Computed values

With RPBE//rev-vdW-DF2, we obtain for an adlayer of atomic Mo on Mo/N-terminated β-Mo2N(001) (surface cell area 1.08 nm²) (remark: not checked against measurements; at best metastable in rev-vdW-DF2; lies above a mixture of thinner and denser layers in rev-vdW-DF2) an average formation energy per adsorbate at a coverage of 11.1 nm⁻², relative to bulk Mo of 0.94 eV. Calculations on an adlayer of atomic F on Si-terminated ZrSi2(021) (axes c < a < b) (0.92 nm² cell) with rev-vdW-DF2 (remark: not checked against measurements; the surface itself rearranges; may be far too high, as forms that rebuild the surface were set aside) yield an adlayer formation energy per adsorbate at 15.3/nm², with gas-phase F₂ as the reference state of -4.02 eV, an adlayer formation energy per adsorbate at 17.5/nm², with gas-phase F₂ as the reference state of -3.96 eV and an adlayer formation energy per adsorbate at 18.6/nm², with gas-phase F₂ as the reference state of -3.92 eV. Calculations on an adlayer of Al(CH3) on Mo(110) (1.12 nm² cell) with RPBE//rev-vdW-DF2 (remark: not checked against measurements) yield an average formation energy per adsorbate at a coverage of 0.9 nm⁻², relative to bulk Al and gas-phase CH₄ and H₂ of -0.35 eV, an average formation energy per adsorbate at a coverage of 3.6 nm⁻², relative to bulk Al and gas-phase CH₄ and H₂ of -0.48 eV, an average formation energy per adsorbate at a coverage of 7.1 nm⁻², relative to bulk Al and gas-phase CH₄ and H₂ of -0.40 eV, an average formation energy per adsorbate at a coverage of 8.9 nm⁻², relative to bulk Al and gas-phase CH₄ and H₂ of -0.28 eV, an average formation energy per adsorbate at a coverage of 9.8 nm⁻², relative to bulk Al and gas-phase CH₄ and H₂ of -0.09 eV and an average formation energy per adsorbate at a coverage of 10.7 nm⁻², relative to bulk Al and gas-phase CH₄ and H₂ of 0.05 eV. Calculations on adsorbed Al(CH₃) on the (211) surface of rhodium (surface cell area 1.07 nm²) with r2SCAN+rVV10//rev-vdW-DF2 (remark: not checked against measurements; the slab's lower magnetic state isn't used) yield an average formation energy per adsorbate at a coverage of 10.3 nm⁻², relative to bulk Al and gas-phase CH₄ and H₂ of -1.45 eV and an average formation energy per adsorbate at a coverage of 11.2 nm⁻², relative to bulk Al and gas-phase CH₄ and H₂ of -1.28 eV. With optB88-vdW//rev-vdW-DF2, we obtain for a N(CH₃)₂ adsorbate layer on Si-terminated IrSi(011), indexed with b < a < c (surface cell area 1.57 nm²) (remark: not checked against measurements) a Ē_f per adsorbate (θ = 0.6 nm⁻², zero of energy: CH₄(g), NH₃(g), H₂(g)) of 0.67 eV, a Ē_f per adsorbate (θ = 1.3 nm⁻², zero of energy: CH₄(g), NH₃(g), H₂(g)) of 0.67 eV, a Ē_f per adsorbate (θ = 1.9 nm⁻², zero of energy: CH₄(g), NH₃(g), H₂(g)) of 0.64 eV, a Ē_f per adsorbate (θ = 2.5 nm⁻², zero of energy: CH₄(g), NH₃(g), H₂(g)) of 0.63 eV, a Ē_f per adsorbate (θ = 3.2 nm⁻², zero of energy: CH₄(g), NH₃(g), H₂(g)) of 0.64 eV and a Ē_f per adsorbate (θ = 3.8 nm⁻², zero of energy: CH₄(g), NH₃(g), H₂(g)) of 0.66 eV. Calculations on adsorbed CHC on the Al/Co-terminated (110) surface of CoAl (surface cell area 0.91 nm²) with optB88-vdW//rev-vdW-DF2 (remark: not checked against measurements; at best metastable in rev-vdW-DF2) yield an adsorbate formation energy averaged over the layer, 9.9 nm⁻², with chemical potentials set by CH₄(g) and H₂(g) of 3.48 eV. Calculations on atomic tantalum adsorbed as a layer on Al-terminated Al₃Ta(110) (surface cell area 1.4 nm²) with rev-vdW-DF2 (remark: not checked against measurements; lies above a mixture of thinner and denser layers in rev-vdW-DF2) yield an average formation energy per adsorbate at a coverage of 15.8 nm⁻², relative to bulk Ta of 0.73 eV. Calculations on tetragonal MoSi₂(112) slab with Si termination and a CN adsorbate layer (surface cell area 1.24 nm²) with rev-vdW-DF2 (remark: not checked against measurements; the surface itself rearranges) yield a Ē_f per adsorbate (θ = 8.1 nm⁻², zero of energy: CH₄(g), NH₃(g), H₂(g)) of 2.72 eV and a Ē_f per adsorbate (θ = 9.7 nm⁻², zero of energy: CH₄(g), NH₃(g), H₂(g)) of 2.77 eV. With rev-vdW-DF2, we obtain for an adlayer of NbCp on Si-terminated NbSi2(10-12) (1.53 nm² cell) (remark: not checked against measurements; the surface itself rearranges) an average formation energy per adsorbate at a coverage of 2.0 nm⁻², relative to bulk Nb and gas-phase CH₄ and H₂ of 3.46 eV, an average formation energy per adsorbate at a coverage of 2.6 nm⁻², relative to bulk Nb and gas-phase CH₄ and H₂ of 3.57 eV and an average formation energy per adsorbate at a coverage of 4.6 nm⁻², relative to bulk Nb and gas-phase CH₄ and H₂ of 4.66 eV. Calculations on an adlayer of NH on Si-terminated Mo3Si(110) (1.35 nm² cell) with optB88-vdW//rev-vdW-DF2 (remark: not checked against measurements; the surface itself rearranges) yield an adsorbate formation energy averaged over the layer, 11.8 nm⁻², with chemical potentials set by NH₃(g) and H₂(g) of -0.38 eV, an adsorbate formation energy averaged over the layer, 13.3 nm⁻², with chemical potentials set by NH₃(g) and H₂(g) of -0.30 eV, an adsorbate formation energy averaged over the layer, 14.0 nm⁻², with chemical potentials set by NH₃(g) and H₂(g) of -0.26 eV, an adsorbate formation energy averaged over the layer, 14.8 nm⁻², with chemical potentials set by NH₃(g) and H₂(g) of -0.25 eV, an adsorbate formation energy averaged over the layer, 15.5 nm⁻², with chemical potentials set by NH₃(g) and H₂(g) of -0.22 eV and an adsorbate formation energy averaged over the layer, 16.3 nm⁻², with chemical potentials set by NH₃(g) and H₂(g) of -0.11 eV. With RPBE//rev-vdW-DF2, we obtain for atomic N overlayer on the Hf-N co-terminated (100) face of HfN (surface cell area 1.03 nm²) (remark: not checked against measurements; the surface itself rearranges; the program warned about an electronic state; may be far too high, as forms that rebuild the surface were set aside) an adlayer formation energy per adsorbate at 5.8/nm², with gas-phase N₂ as the reference state of 0.68 eV, an adlayer formation energy per adsorbate at 7.8/nm², with gas-phase N₂ as the reference state of 0.79 eV and an adlayer formation energy per adsorbate at 9.7/nm², with gas-phase N₂ as the reference state of 0.83 eV. Calculations on tetragonal WSi₂(112) slab with Si termination and a SiF adsorbate layer (surface cell area 1.24 nm²) with optB88-vdW//rev-vdW-DF2 (remark: not checked against measurements; lies above a mixture of thinner and denser layers in rev-vdW-DF2; may be far too high, as forms that rebuild the surface were set aside) yield a Ē_f per adsorbate (θ = 6.4 nm⁻², zero of energy: HF(g), SiH₄(g), H₂(g)) of -1.33 eV. With rev-vdW-DF2, we obtain for adsorbed CH on the Si/Ti-terminated (0001) surface of Ti₅Si₃ (surface cell area 1.44 nm²) (remark: not checked against measurements; at best metastable in rev-vdW-DF2; the program warned about an electronic state) an adsorbate formation energy averaged over the layer, 10.4 nm⁻², with chemical potentials set by CH₄(g) and H₂(g) of 1.30 eV. Calculations on an atomic Cl adlayer on Si-terminated TiSi(210) (b < c < a) (surface cell area 0.97 nm²) with optB88-vdW//rev-vdW-DF2 (remark: not checked against measurements) yield an adlayer formation energy per adsorbate at 8.2/nm², with gas-phase Cl₂ as the reference state of -2.04 eV and an adlayer formation energy per adsorbate at 10.3/nm², with gas-phase Cl₂ as the reference state of -1.79 eV. Calculations on the Si-terminated (021) surface of C49-TiSi₂ (indexed with a < c < b) with a layer of adsorbed F atoms (surface cell area 1.36 nm²) with RPBE//rev-vdW-DF2 (remark: not checked against measurements) yield an adlayer formation energy per adsorbate at 0.7/nm², with gas-phase F₂ as the reference state of -3.71 eV, an adlayer formation energy per adsorbate at 2.2/nm², with gas-phase F₂ as the reference state of -3.69 eV and an adlayer formation energy per adsorbate at 3.7/nm², with gas-phase F₂ as the reference state of -3.71 eV. With RPBE//rev-vdW-DF2, we obtain for a layer of adsorbed acetylacetonate ligands on the Co/Si-terminated CoSi₂(110) surface (1.62 nm² cell, acac: acetylacetonate) (remark: not checked against measurements; lies above a mixture of thinner and denser layers in rev-vdW-DF2) a Ē_f per adsorbate (θ = 4.3 nm⁻², zero of energy: CH₄(g), H₂O(g), H₂(g)) of 7.41 eV.